Formula	Case	Method	Remark	Result
otherwise clean GaAs(110) surface	reaction H* + H* → H2(g) (recombinative desorption) at two bonded surface atoms (Ga-H and P-H), 1.35 nm² simulation cell	HSE06-D3(BJ)//r2SCAN+rVV10	not checked against measurements	reaction energy (to the separated products) 0.55 eV; reaction energy (to the adsorbed products, before desorption) 0.44 eV; desorption energy of the gaseous product 0.11 eV
SiH2Cl2* → SiH2Cl* + Cl* on Si-terminated CoSi2(111) with 9.0 Cl nm⁻² preadsorbed	periodic surface cell of 1.12 square nanometres	optB88-vdW//rev-vdW-DF2	not checked against measurements; the surface itself rearranges; the layer rearranges into a higher form than its reference, and a lower one may exist; may include a further rebuilding of the surface	reaction energy (each species adsorbed separately) 1.43 eV